DFT results

N12 predicts that the Ga(Al) defect (next to 9 Al and 3 Co) in CoCu2Al2 (R3m) (1/14 substitution) has an average DOS within approximately ±0.4 eV of the Fermi level of 0.654 states/eV per atom, a spin polarisation near the Fermi level of -30.76 %, a total spin moment ms of the cell of 5.785 Bohr magnetons and a largest local spin magnetic moment μ_spin of 0.948 Bohr magnetons.
MACE-MPA-0 (machine-learned potential) predicts that the (001) Nb5In2 surface (C2/m) (slab thickness = 14.7 Å) has a surface energy σ of 1.6 J/m^2.
HSE gives the neutral O(i) defect in Rb4AuBr3 (Cmmm) (supercell of 32 atoms) a computed largest energy gap near the Fermi level of 2.928 eV and a computed electronic gap between occupied and empty levels of 2.928 eV.
GGA-PBEsol gives the (11-20) BaBi2O6 surface (P-31m) (slab thickness = 11.2 Å) an electron affinity (EA) of 5.9 eV.
GGA-PBEsol gives the (100) CaBiS2Cl surface (C2/m) (slab thickness = 13.2 Å) an electron affinity (EA) of 4.2 eV.
HSE predicts that Y4Ag3Zn (P4/mmm) has an average DOS within approximately ±0.2 eV of the Fermi level of 0.542 states/eV per atom.
GFN1-xTB (tight binding) predicts that the C(Si) defect (site 6 of 9) in Si (P21/m) (1/36 substitution) has a computed largest energy gap near the Fermi level of 0.223 eV and a computed electronic gap between occupied and empty levels of 0.223 eV. When undoped Si (adamantine, Fd-3m) is measured, the band gap is 1.12 eV (300 K).
PBEsol+DMFT gives the neutral Va(V) defect in a sheet of VSe2 (supercell of 36 atoms) a maximum dynamically screened moment of a d shell in the paramagnetic state of 0.661 Bohr magnetons and an instantaneous d-shell moment (maximum over sites) of 1.895 Bohr magnetons.
PBEsol+SOC predicts that the (11-20) Li2NbVSe4 surface (P-6m2) (slab thickness = 3.4 Å) has a largest local spin magnetic moment μ_spin of 1.777 Bohr magnetons and a maximum absolute site-resolved orbital moment m_orb of 0.014 Bohr magnetons.
r²SCAN predicts that the neutral Zn(Se) defect (site 2 of 3) in ordered ZnS0.5Se0.5 (P1) (supercell of 36 atoms) has an average outward breathing displacement of the defect's nearest neighbours of 0.029 angstrom and a maximum displacement of a host atom from its unrelaxed position of 0.128 angstrom.
r²SCAN gives the (110) surface of TaAu2Cu (P4mm) (6.1 Å film) an E_vac − EF of 4.6 eV.
HSE predicts that CaMg5Ag2 (Immm) (remark: doubtful: it includes the strain energy of another functional's geometry) has an enthalpy of formation of -0.1 eV/atom.